Computed values

Compound	Case	Method	Remark	Core-level C 1s binding energy (from the vacuum level of the adsorbate-free surface, calibrated to one measured line) [eV]
surface-hydroxylated m-HfO₂(1̄11) (2.3 OH_t and 2.3 OH_br per nm²)	C atom (in C12H15HfO; bonded to H, 2 C and Hf; one of 8 alike) of the adsorbed product of the step O-Hf(MeCp)2(OMe)* + H2O → O-Hf(MeCp)2(OH)* + MeOH (earlier: Hf(MeCp)2Me(OMe) binds at O-H and loses Me as CH4), surface coverage 0.76 nm⁻²	PBEsol ΔSCF on r2SCAN+rVV10 geometries	its lab check passed, but had no case like this; the product may have lower forms	289.75